| compound | symmetry | functional | remark | result |
|---|---|---|---|---|
| Sn4SiGe5 | Cm | PBEsol | - | density of states within about 0.2 eV of the Fermi energy 0.044 states/eV per atom |
| trigonal magnesium lead selenide MgPbSe₂ | P3̄m1 | LDA | - | theoretical band gap Eg 0.5 eV |
| Mo2Co3Ni | P-6m2 | r²SCAN | doubtful | E_f 0.3 eV/atom |
| hexagonal zirconium nitride Zr₃N | P6₃22 | r2SCAN+SOC | - | density of states within about 0.4 eV of the Fermi energy 0.634 states/eV per atom |